With DFT (r2SCAN), we obtain for Ti<sub>2</sub>NiAl<sub>3</sub> in P6<sub>3</sub>/mmc a log moment slope with log volume of 1.28 and a hydrostatic bulk modulus of 133 GPa.
With DFT (r2SCAN), we obtain for Sr<sub>2</sub>MgAg<sub>4</sub>Zn<sub>3</sub> in P-4m2 a resistivity times mean free path along worst axis of 17.1 ×10⁻¹⁶ Ω m².
Calculations on Ta<sub>3</sub>Mo<sub>2</sub>Au in P4/mmm with DFT (r2SCAN) yield a bulk modulus of 224 GPa.
Calculations on In<sub>3</sub>Sb in Pmmm with r²SCAN+rVV10 yield a unscreened plasma energy of free electrons of 7.77 eV, a least unscreened plasma energy over polarisations of 6.60 eV, a lowest plasmon of 11.89 eV, a plasmonic quality −ε1/ε2 at 633 nm of 1.4, a sunlight absorbed by an opaque piece of 17 % and a daylight through a 10 nm film of 11 %.
With hybrid DFT (HSE06), we obtain for PtHI in Ama2 a calculated band gap of 2.12 eV.
Calculations on Sr<sub>7</sub>Ru<sub>4</sub>O<sub>19</sub> in C2/m with DFT (r2SCAN) yield an electrons per atom (filled shells, Ru 4d) of 5.4, a band centre from the Fermi level (filled shells, Ru 4d) of -5.12 eV, an electrons per atom (filled shells, O 2p) of 4.9 and a band centre from the Fermi level (filled shells, O 2p) of -2.99 eV.
Calculations on Ti4Zn3 in P6/mmm with DFT (r2SCAN) yield a states at the Fermi level of 0.84 per eV per atom.
Calculations on C15H13ClN2O in P21 with hybrid DFT (HSE06) yield a calculated least direct gap of 4.29 eV and a calculated band gap with spin-orbit coupling of 4.22 eV.
With DFT (r2SCAN), we obtain for BaAu<sub>2</sub>As<sub>2</sub> in C2/m a mean interband ε2 from 800 to 2500 nm of 22.
Calculations on YBSe<sub>3</sub> in P2<sub>1</sub>/c with DFT (r2SCAN) yield a mean Bader charge (Y) of 1.99 e, a mean Bader charge (B) of 0.90 e and a mean Bader charge (Se) of -0.96 e.
With DFT (r2SCAN), we obtain for CoNiSb in P4/nmm a mean Bader basin volume (Ni) of 11.6 Å³, a mean Bader basin volume (Co) of 12.6 Å³ and a mean Bader basin volume (Sb) of 21.7 Å³.
Calculations on C<sub>17</sub>H<sub>19</sub>ClN<sub>2</sub>Ti in P-1 with r²SCAN+rVV10 yield an electrons per atom (filled shells, C 2p) of 2.9, a band centre from the valence band top (filled shells, C 2p) of -4.91 eV, an electrons per atom (filled shells, Cl 3p) of 5.5 and a band centre from the valence band top (filled shells, Cl 3p) of -2.66 eV.